DFT results

an S vacancy with added Cl near the interface of amorphous Al2O3 on monolayer MoS2, 1.5 Å into the monolayer MoS2 from interface 1 / HSE06+D3(BJ) (remark: one site in one model; a broken-symmetry spin state; not checked against measurements) / binding energy (positive if bound) relative to a free Cl atom (charge -1 before and after): 3.02 eV / binding energy (positive if bound) relative to a free Cl atom (charge -2 before and after): 2.62 eV
missing O atom with Cl added, near the boundary of amorphous La₂O₃ on amorphous SiO₂, 0.5 Å from interface 1 on the amorphous La₂O₃ side / HISS (remark: one site in one model; includes a wider rearrangement of the stack; its depth differs with its charge; not checked against measurements) / binding energy (positive if bound) relative to a free Cl atom (charge 0 before and after): 2.73 eV / binding energy (positive if bound) relative to a free Cl atom (Fermi level at the CBM of amorphous La2O3): 4.58 eV